First-principles data

A (1 1 0)-oriented surface of tetragonal Ba-Pd-Cu-Ga compound BaPdCuGa₂ (No. 129) (10.9 Å thick) was studied in r2SCAN, where its surface energy equals 0.85 J/m2. tetragonal Au-Ag-In compound AuAgIn (No. 107) was studied in MACE-MPA-0 (machine-learned potential) (remark: without LO-TO splitting), where its top optical phonon equals 135 cm-1. Within r2SCAN+rVV10, a 2D sheet of orthorhombic YTeBr (No. 59) (2-layer) is found to have an electron affinity of 4.02 eV. A (0 0 1)-oriented surface of orthorhombic RaAg₂SiSe₄ (No. 23) (12.5 Å thick) was studied in PBEsol, where its ionization energy equals 4.73 eV. tetragonal Hg₂SiTe₄ (No. 82) was studied in DD-r2SCANH, where its calculated widest gap near the Fermi level equals 1.303 eV and its calculated gap between filled and empty levels equals 1.303 eV. Within HSE06, a (110)-oriented film of Y-Sc-Ag-Cu compound YScAgCu (thickness: approx. 10 Å) is found to have a density of states within about 0.2 eV of the Fermi level of 0.676 states/eV per atom. A substitutional P impurity at the S site (site 3 of 4) in orthorhombic W₂MoVS₈ (tungsten molybdenum vanadium sulfide) (No. 44) (1 of 16 replaced) was studied in LDA, where its density of states within about 0.4 eV of the Fermi level equals 0.422 states/eV per atom. monoclinic NbW₂Mo₂S₁₀ (niobium tungsten molybdenum sulfide) (No. 8) was studied in r2SCAN+D3(BJ), where its volume equals 18.0 Å³/atom. Ge substituting for Ga (site 4 of 6) in Ga6N3As2Sb (Cm) (1 in 18) was studied in HSE06 (remark: doubtful: it includes the strain energy of another functional's geometry), where its substitution energy equals 0.53 eV. A (1 1 0)-oriented surface of monoclinic CsMoO₃ (cesium molybdenum oxide) (No. 11) (8.0 Å thick) was studied in PBEsol+SOC, where its largest spin moment on one atom equals 0.899 μB and its largest orbital moment on one atom, in size equals 0.030 μB. Within LDA, a neutral B interstitial defect in cubic Ca-Tl compound CaTl₃ (No. 221) (Ca-rich limit, 32-atom supercell) (remark: doubtful: it includes the strain energy of another functional's geometry) is found to have a defect formation energy of 2.31 eV. monoclinic Sb₂OSSe (No. 12) was studied in rVV10, where its shear modulus (Hill average) equals 16.32 GPa, its Young's modulus (Hill average) equals 41.27 GPa and its Poisson's ratio (Hill average) equals 0.264. A (1 0 0)-oriented surface of orthorhombic Y-Rh-Ni-Al compound Y₂RhNiAl (No. 44) (6.2 Å thick) was studied in r2SCAN, where its surface energy equals 1.46 J/m2. Within r2SCAN, a neutral Ge vacancy (5-fold site) in Zr3Ge3N8 (Imm2) (28-atom cell, from the pure elements) is found to have a defect formation energy of 3.10 eV. A (0 0 1)-oriented surface of orthorhombic ScAsSe (No. 62) (4.5 Å thick) was studied in HISS, where its ionization energy equals 6.09 eV. Within SevenNet-0 (machine-learned potential), a (1 0 0)-oriented surface of orthorhombic LiCe₂O₃H (No. 71) (3.4 Å thick) is found to have a surface energy of 0.64 J/m2.